DFT results

| Formula | Space group | System | Theory | Remark | Result |
|---|---|---|---|---|---|
| YZnGe | P63/mmc, no. 194 | indium atom occupying a zinc lattice site, 25% In substitution | DFT (r2SCAN) | - | lattice parameter a 4.198 Å; unit-cell parameter c 16.66 Å; mean dopant-site bond length (CN = 3) 2.639 Å; volume change per atom 5.272 % |
| CaPb (101) | P4/mmm, no. 123 | 11.2 Å slab | DFT (PBEsol) | - | specific surface energy 0.61 J m⁻² |
| Al4As3Sb | Amm2 | Sn substituting for Sb, 1 in 4 | DFT-LDA | doubtful: it includes the strain energy of another functional's geometry | substitution energy 1.12 eV |
| RuNi4Al5 | C2/m, no. 12 | - | hybrid DFT (HSE06) | doubtful: it includes the strain energy of another functional's geometry | formation energy -0.75 eV/atom |
| L21 TaCo2Al | - | mercury atom occupying an aluminum lattice site, 1-in-8 replacement | PET-OMat-S (machine-learned potential) | - | substitution energy 2.29 eV |
| HfZrNi2Ge4 | P4mm, no. 99 | yttrium atom occupying a zirconium lattice site, 1-in-4 replacement | DFT (PBEsol) | - | D(E) averaged from about 0.4 eV below to about 0.4 eV above EF 0.605 states/eV per atom |
| Hf3SnSe6Te2 | Cm, no. 8 | nanosheet, 1L | BEEF-vdW | doubtful | work function Φ 5.60 eV |
| Cs2RbGaF6 | Fm-3m, no. 225 | neutral cesium-on-rubidium antisite defect, 40 atoms per supercell | BLYP | - | computed max. energy gap near EF 6.350 eV; computed highest occupied to lowest unoccupied eigenvalue gap 6.350 eV |
| Pd3Cd | Pm-3m, no. 221 | - | hybrid DFT (HSE06) | - | D(E) averaged from about 0.4 eV below to about 0.4 eV above EF 0.603 states/eV per atom |
| Sn6SiO8 | I-4m2, no. 119 | sodium atom occupying a tin lattice site, 1-in-12 replacement | PBE0 | doubtful | computed max. energy gap near EF 1.799 eV; net spin magnetization integrated over the cell 0.000 μB; maximum spin magnetic moment on a single atom 0.000 μB |
| La2Rh4GaSn3 | C222, no. 21 | arsenic atom occupying a tin lattice site (4-fold site), 1-in-9 replacement | MACE-MPA-0 (machine-learned potential) | - | substitution energy -0.86 eV |
| NaHClBr | Cm, no. 8 | tellurium atom occupying a bromine lattice site, 1-in-9 replacement | DFT-LDA | - | net spin magnetization integrated over the cell 1 μB; maximum spin magnetic moment on a single atom 0.343 μB |
| YRh2NiB | P2/m, no. 10 | manganese atom occupying a nickel lattice site, 1-in-6 replacement | HISS | - | D(E) averaged from about 0.4 eV below to about 0.4 eV above EF 0.114 states/eV per atom; spin polarization near the Fermi level -46.09 %; net spin magnetization integrated over the cell 3.07 μB; maximum spin magnetic moment on a single atom 3.219 μB |
| YNi2Al2 (100) | I4/mmm, no. 139 | 7.9 Å slab | PET-OMat-S (machine-learned potential) | - | specific surface energy 1.45 J m⁻² |
| IrTe5 | C2/m, no. 12 | - | DFT (r2SCAN) | - | formation energy -0.12 eV/atom |
| BaIn6Al2 | P4/mmm, no. 123 | - | DFT (PBEsol) | - | computed band-gap energy 0.00 eV |
| Mg7Sn | I4/mmm, no. 139 | - | optB88-vdW | doubtful: it includes the strain energy of another functional's geometry | formation energy -0.06 eV/atom |
| V2MoSi2 | P4/mbm | - | hybrid DFT (HSE06) | - | average volume per atom 13.2 Å^3/atom |
| K3NbSeTe3 | R3m | - | hybrid DFT (HSE06) | - | computed max. energy gap near EF 1.755 eV; computed highest occupied to lowest unoccupied eigenvalue gap 1.755 eV |
| Zr3ZnO (110) | Cmcm, no. 63 | 9.7 Å slab | hybrid DFT (HSE06) | - | computed band-gap energy 0.00 eV |
| Sr5Ir3O12 | P-62m, no. 189 | ruthenium atom occupying an iridium lattice site, 1-in-6 replacement | DFT (PBEsol) | doubtful: the cells may be in different spin or electronic states, so their differences needn't come from the stated change | D(E) averaged from about 0.4 eV below to about 0.4 eV above EF 0.399 states/eV per atom |
| La6RhCo2 (11-20) | P-31m, no. 162 | 13.9 Å slab | AM05 | - | D(E) averaged from about 0.2 eV below to about 0.2 eV above EF 1.029 states/eV per atom |
| MoPd7Rh | Fmm2, no. 42 | - | hybrid DFT (HSE06) | - | D(E) averaged from about 0.4 eV below to about 0.4 eV above EF 0.667 states/eV per atom |
| delafossite CuAlO2 | R-3m, no. 166 | iridium atom occupying a copper lattice site, 1-in-16 replacement | HLE16 | - | net spin magnetization integrated over the cell 2.006 μB; maximum spin magnetic moment on a single atom 1.279 μB |
| FeNi2 (110) | I4/mmm, no. 139 | 5.2 Å slab | WC | - | total magnetic moment per atom 1.42 μ_B/atom |
| In4P3Sb | Pmm2, no. 25 | - | mBEEF | - | computed max. energy gap near EF 0.242 eV; computed highest occupied to lowest unoccupied eigenvalue gap 0.242 eV |
| Ni2Al2Se5 | P-3m1, no. 164 | nanosheet, 2-layer-thick film | SCAN+rVV10 | not the ground state; doubtful | work function Φ 3.89 eV |
| MnAuO3 (100) | P21/m, no. 11 | 8.9 Å slab | DFT (PBEsol) | not the ground state | total magnetic moment per atom 0.60 μ_B/atom |
| Fe3Ir | Fm-3m, no. 225 | cobalt atom occupying an iron lattice site (next to 8 Fe), 1-in-24 replacement | DFT (PBEsol) | - | D(E) averaged from about 0.4 eV below to about 0.4 eV above EF 0.895 states/eV per atom; spin polarization near the Fermi level -3.57 %; net spin magnetization integrated over the cell 69.52 μB; maximum spin magnetic moment on a single atom 2.761 μB |
| MgHf4TiNi6 | Imm2, no. 44 | - | DFT (PBEsol) | - | average volume per atom 14.9 Å^3/atom |
| Sc4Ir2Rh (0001) | R-3m, no. 166 | 14.6 Å slab | PET-OMAD-S (machine-learned potential) | - | specific surface energy 1.14 J m⁻² |
| BaFeRhAs2 (100) | I-4m2, no. 119 | 7.9 Å slab | r2SCAN+rVV10 | - | D(E) averaged from about 0.2 eV below to about 0.2 eV above EF 0.475 states/eV per atom; spin polarization near the Fermi level 35.13 %; maximum spin magnetic moment on a single atom 2.644 μB |